First-principles data

We ran r²SCAN+rVV10 on a surface Ga atom (bonded to 5 O, and to O of the adsorbate; 1.8 Å below the adsorbate-free surface's top heavy atom) beside the adsorbed product of the step O-GaMe2* + O3 → O-GaMe(OOOMe)* (earlier: GaMe3 binds at O-H and loses Me as CH4) on hydroxylated β-Ga2O3(010), with 5.8 terminal OH and 5.8 bridging OH per nm² (coverage 0.73 per nm²) (remark: the product may have lower forms) and found that its shortest bond length Ga-O is 1.89 Å, its longest bond length Ga-O is 2.11 Å and its bond length Ga-O (to the adsorbate) is 2.10 Å.